Simulation summary

Compound	Space group	System	measured	Theory	Result
Cs3AuI2	I4/mmm, no. 139	-	-	DD-RSH-CAM	theoretical smallest direct gap 4.594 eV
Fr2CaH4	I4/mmm	-	-	HSE06	theoretical smallest direct gap 3.719 eV; hole mass (harmonic mean over directions) 0.872 m_e
BaAl2S4 (barium thioaluminate)	I422, no. 97	-	BaAl2S4 (cubic, Pa-3): band gap 4.1 eV	DD-r2SCANH	theoretical smallest direct gap 5.648 eV
Cd3ZnS3Te	Pm, no. 6	-	-	HSE06	theoretical smallest direct gap 1.691 eV
ZrGeO4	I41/a	-	-	HISS	theoretical smallest direct gap 6.932 eV
stannite Ag2ZnGeSe4	-	-	-	evGW@r2SCAN	theoretical smallest direct gap 0.804 eV
AlBAs2	P-4m2, no. 115	-	-	TPSSh	theoretical smallest direct gap 1.331 eV
Li2ZnSiTe4	I-42m, no. 121	-	-	HSE06	theoretical smallest direct gap 1.837 eV
wurtzite magnesium selenide	P63mc, no. 186	under biaxial strain of +1% in the (0001) plane	unstrained MgSe (zincblende, F-43m): band gap 4.0 eV	PBEsol+D3(BJ)	theoretical smallest direct gap 2.528 eV
BeZn3Se2Te2	Pmm2, no. 25	at 4.5 GPa	-	HISS+SOC	theoretical smallest direct gap 2.697 eV
Mg5S3Se2	Cm, no. 8	under biaxial strain of +2.4% in the (001) plane	-	PBEsol	theoretical smallest direct gap 2.738 eV
K2MgGeSe4	I-42m, no. 121	+3.6% equibiaxial strain in (110), other strain components zero	-	RS-DDH	theoretical smallest direct gap 3.493 eV
Zn2HgSbI3	Pm	-	-	HSE06	theoretical smallest direct gap 1.121 eV; hole mass (harmonic mean over directions) 0.244 m_e
Na2AgPO4	I-42m, no. 121	-	-	r²SCAN	theoretical smallest direct gap 3.059 eV
CsNaH2	R3m	-	-	B3LYP	theoretical smallest direct gap 4.015 eV
MgHg4Se5	R3m, no. 160	constrained to the MgCd4Se5 lattice	-	HSE06	theoretical smallest direct gap 0.282 eV